DFT results

* Fe2CoPt3 [P4/mmm], Ni substituting for Fe (site 2 of 2), 25% Ni: v2-sregTM density of states N(E) averaged over approximately E<sub>F</sub> ± 0.4 eV 0.887 states/eV per atom, spin polarization around the Fermi energy -48.17 %, net spin magnetic moment per cell 15.49 μB, largest on-site spin moment 3.005 μB
* ordered W<sub>0.4</sub>Mo<sub>0.6</sub>S<sub>0.4</sub>Se<sub>1.6</sub> [Cm], nanosheet, 2 layers: r²SCAN+D3(BJ)-ATM E<sub>vac</sub> − E<sub>CBM</sub> 4.00 eV
* WAl [P4/nmm], (001) surface, 11.6 Å film: r²SCAN+SOC work function φ 3.61 eV
* Fe<sub>5</sub>Al<sub>2</sub> [R-3m], neutral missing Fe atom (v<sub>Fe</sub>) (site 2 of 3), 28-atom cell, Fe-rich: r²SCAN E<sub>form</sub> 1.68 eV
* W<sub>2</sub>Ga<sub>2</sub>Al<sub>7</sub> [C2/m], (010) facet, 8.1 Å film: HISS+SOC work function φ 4.07 eV
* Ti<sub>2</sub>Pt, (100)-oriented slab, about 8 Å thick, with Ag for the outermost Pt: GGA-PBEsol density of states N(E) averaged over approximately E<sub>F</sub> ± 0.2 eV 1.278 states/eV per atom
* Al<sub>2</sub>MoO<sub>6</sub> [P4<sub>2</sub>/mnm], (100) facet, 9.0 Å film: optB86b-vdW (remark: doubtful: it includes the strain energy of another functional's geometry) specific surface energy 1.43 J m⁻²
* IrCo3Ni2 [P3m1], (11-20) surface, 6.4 Å film: DFT-LDA (remark: doubtful: it includes the strain energy of another functional's geometry) specific surface energy 3.29 J m⁻²
* TiRh2Pd [P4/mmm]: r²SCAN a-axis lattice constant 3.884 Å, cell length c 3.759 Å
* RuPtP [F-43m], (110) facet, 7.8 Å film: HSE computed band gap 0.00 eV
* Rb<sub>3</sub>HCl<sub>2</sub> [P-3m1], (11-20) facet, 9.0 Å film: HSE computed band gap 3.59 eV
* Hf<sub>5</sub>Si<sub>3</sub> [P6<sub>3</sub>/mcm], Sc on the Hf site (Sc<sub>Hf</sub>) (15-fold site), 3.33% Sc: r²SCAN a-axis lattice constant 7.863 Å, cell length c 5.491 Å, average bond length at the dopant site (15 nearest neighbors) 3.190 Å, atomic volume change ΔΩ/Ω<sub>0</sub> 0.238 %
* K2Cd2STe2 [C2/m]: SevenNet-l3i5 (machine-learned potential) G<sub>H</sub> 6.90 GPa, Hill-averaged Young's modulus 18.05 GPa, ν<sub>VRH</sub> 0.307, longitudinal sound speed in the polycrystalline material 2.495 km/s, polycrystalline shear wave velocity 1.315 km/s, Debye temperature (elastic) 133.7 K
* Au<sub>14</sub>ZnIn [P4/mmm], Pd on the Au site (Pd<sub>Au</sub>) (site 2 of 5), 1 in 28: HSE density of states N(E) averaged over approximately E<sub>F</sub> ± 0.4 eV 0.274 states/eV per atom
* BiSbSeTe<sub>2</sub>, nanosheet: HSE12s (remark: doubtful) E<sub>vac</sub> − E<sub>CBM</sub> 4.40 eV
* Y5Ge3 [P63/mcm], Ag substituting for Ge, 1 in 12: HSE density of states N(E) averaged over approximately E<sub>F</sub> ± 0.4 eV 0.500 states/eV per atom
* H<sub>8</sub>N<sub>2</sub>ClF [F-43m]: r²SCAN orientationally averaged effective hole mass (harmonic average) 1.878 m₀
* NbRh8 [I4/mmm], (001) surface, 7.6 Å film: r²SCAN+rVV10 density of states N(E) averaged over approximately E<sub>F</sub> ± 0.2 eV 1.469 states/eV per atom
* HfPt8 [I4/mmm], neutral Pt vacancy (next to 2 Hf and 10 Pt), 27-atom cell: HSE density of states N(E) averaged over approximately E<sub>F</sub> ± 0.4 eV 0.620 states/eV per atom
* Sc<sub>4</sub>AgZn<sub>5</sub> [P4/mmm], (110) facet, 4.6 Å film: GGA-PBEsol specific surface energy 1.32 J m⁻²
* PdW<sub>15</sub> [Cmmm], middle pair: GGA-PBEsol density of states N(E) averaged over approximately E<sub>F</sub> ± 0.4 eV 0.579 states/eV per atom
* LaVN<sub>2</sub> [P3<sub>1</sub>21], (10-10) facet, 6.4 Å film: GGA-PBEsol specific surface energy 1.64 J m⁻²
* LaY<sub>2</sub>In<sub>6</sub> [P6/mmm], (10-10) facet, 7.4 Å film: r²SCAN (remark: doubtful) density of states N(E) averaged over approximately E<sub>F</sub> ± 0.2 eV 0.644 states/eV per atom
* Mg<sub>14</sub>GaSn [P4/mmm]: BLYP density of states N(E) averaged over approximately E<sub>F</sub> ± 0.4 eV 0.411 states/eV per atom
* ScRu2Ga2 [P4/mbm], neutral Sc-on-Ru antisite, 30-atom cell, from the pure elements: DFT-LDA (remark: doubtful: it includes the strain energy of another functional's geometry) E<sub>form</sub> 0.11 eV
* ZrSi<sub>2</sub>C<sub>3</sub> [Pmm2], neutral H interstitial defect (H<sub>i</sub>), 24-atom cell: r²SCAN maximum atomic displacement in the host lattice 0.196 Å
* LaRhPdGa2 [I-4m2], Ge substituting for Ga, 1 in 10: PET-MAD-S 1.6 (machine-learned potential) (remark: doubtful: it relaxed to a cell whose proportions differ from the given one's by over 8%) substitutional energy -0.09 eV
* VNi2Si3 [R3m]: OFR2 density of states N(E) averaged over approximately E<sub>F</sub> ± 0.4 eV 0.521 states/eV per atom
* La<sub>3</sub>ZnAl<sub>3</sub>Si<sub>2</sub> [P-62m], (10-10) facet, 18.7 Å film: HISS (remark: doubtful: it includes the strain energy of another functional's geometry) specific surface energy 1.04 J m⁻²
* TiPtS<sub>2</sub>Se<sub>2</sub> [Pm], neutral missing S atom (v<sub>S</sub>) (next to 1 Pt and 2 Ti), 24-atom cell: r²SCAN+rVV10 maximum atomic displacement in the host lattice 0.612 Å
* BaMnFeAs<sub>2</sub> [I-4m2]: HSE (remark: doubtful: it includes the strain energy of another functional's geometry) ΔH<sub>f</sub> -0.70 eV/atom
* ZrNbGa [I4/mmm]: HSE computed band gap 0.00 eV